* magnesium cadmium telluride Mg2Cd3Te5 (R3m), -1% axial strain in the [0001] direction: DFT-r2SCAN average Poisson strain 0.287 %
* Ag2In2SeS3 (C2): PET-MAD-S 1.6 (machine-learned potential) (remark: without LO-TO splitting) highest optical phonon frequency at Γ 308 cm⁻¹
* LuScSi2O7 (C2), biaxial ε_∥ = +1.6%, (010) plane: DFT-PBEsol E(ε) − E(0) 4.847 meV/atom, average in-plane stress (tensile positive) 4.295 GPa
* HfSSe (P21/m), -0.8% axial strain in the [001] direction: r2SCAN+rVV10 computed direct gap E_g,dir 1.208 eV
* gold indium telluride AuInTe2 (P3m1): PET-OMat-S (machine-learned potential) VRH shear modulus G 8.97 GPa, Hill-averaged Young's modulus 24.76 GPa, C11 61.09 GPa, C12 41.59 GPa, C13 15.05 GPa, C33 53.34 GPa
* tin cadmium oxide SnCdO2 (Cm): rev-vdW-DF2 ρ 6.993 g/cm3, average nearest-neighbor distance 2.246 Å, cell length a 4.743 Å, unit-cell parameter b 4.639 Å, unit-cell parameter c 11.38 Å, lattice parameter β (conventional cell) 93.23 degrees
* In3Li5O4 (C2/m): SevenNet-0 (machine-learned potential) (remark: without LO-TO splitting) highest optical phonon frequency at Γ 659 cm⁻¹
* In4PAs3 (P-43m): DFT-r2SCAN atomic volume 27.8 A^3/atom